lone Ag adatom on 3% biaxially compressed Ir(111) by DFT (PBEsol) (remark: not checked against measurements) => hopping diffusion barrier in the easiest direction 0.100 eV
amorphous In-Zn oxide (In:Zn = 5:1), O atom (bonded to 3 In; 3.32 Å from the defect) at an O vacancy holding two H (charge +2; as one H on metal and a hydroxyl; the missing O was bonded to 2 In and 1 Zn; nearest metals Zn at 1.8 Å, In at 2.2 Å, In at 2.5 Å, In at 3.4 Å and In at 3.4 Å) by r2SCAN meta-GGA (remark: not checked against measurements; a learned potential made the glass; without the cell's charged background, about 0.2 eV higher per unit of positive charge; with the core hole its sign may differ) => initial-state O 1s binding-energy shift (relative to its element's mean in the defect-free film) -0.39 eV, initial-state O 1s binding-energy shift (relative to the same atom without the defect) 0.01 eV
HfZrO4 (space group Pc), C on O's site, on the O site with 2 Hf + 2 Zr neighbours at a mean 2.19 Å, net spin 0 μB at charge +4 and 1 μB at charge +3, in a metastable form at charge +4 by r2SCAN meta-GGA (remark: it has rearranged away from the named sites; the host also self-traps holes; such barriers missed their lab check, and real ones can be far lower) => classical capture barrier from the configuration-coordinate curves (hole capture at charge +3) 0.02 eV, Marcus capture barrier (hole capture at charge +3) 0.02 eV
non-crystalline La2Si2O7, reaction Si-O + HF → Si-F + H-O of one molecule with one Si-O bond, at one 1.61 Å bond picked for a low transition state, with the attacked Si bonded to 4 O, and the leaving O to 1 Si and 2 La at angles of 121° and 125° to the bond, with the molecule beside it, before it reacts by r²SCAN+rVV10 (remark: a learned potential made the glass; other bonds change too) => Bader charge of the attacked Si 3.21 e, Bader charge of the leaving O -1.53 e, Bader charge of the molecule's F -0.81 e, Bader charge of the transferred H 0.70 e
F on O's site in amorphous InGaZnO4, at an O site originally bonded to Zn at 1.96 Å, In at 2.03 Å, In at 2.08 Å by HSE06 hybrid DFT (remark: a learned potential made the glass; not checked against measurements; one site in one model) => Fermi level, counted upwards from the conduction band minimum, at which the ion takes two electrons and parts into a neutral O vacancy and a distant ion (charge +1) 0.24 eV
inward transport of oxygen atoms at the (111)-oriented copper surface, most weakly bound atom of a 9.9 atoms/nm² O adlayer (5 per cell), the rest remaining adsorbed, from its most stable subsurface site within 2.15 Å of the surface to its most stable site at a depth of 2.15–4.3 Å by RPBE on rescaled rev-vdW-DF2 geometries (remark: not checked against measurements; the layer reconstructs the surface, and other reconstructions may be lower; a host atom moved far off its site; metastable, as a structure with a displaced host atom lies lower; a whole plane shifted sideways, so it may depend on the slab's size; the saddle leads to a state with a displaced host atom) => overall barrier (without zero-point energy) 0.13 eV
aniline adsorbed on bare α-Al2O3(1-102), coverage 0.82 per nm², intact by RPBE-D3//r²SCAN+rVV10 => adsorption energy (negative if bound) -1.77 eV
(11-26)[1-100] STGB in hcp Zr by PBEsol + Landauer transport (remark: the same calculation in r2SCAN missed its lab check; a lower structure may exist; may depend on the cell's size) => specific resistance 1.89 fΩ m², mean electron reflection probability 54.0 %, Landauer conductance per area 0.2858 ×10¹⁵ S/m²